Simulation summary

Within r²SCAN, Cu (Fm-3m, #225) (under uniaxial strain of +0.8% in the [110] direction) is found to have a near-Fermi-level density of states (DOS, window half-width ≈ 0.2 eV) of 0.283 states/eV per atom, an average electron speed at the Fermi level of 11.51 10⁵ m/s, an E_strain of 0.206 meV per atom and a uniaxial stress σ (positive in tension) of 1.098 GPa.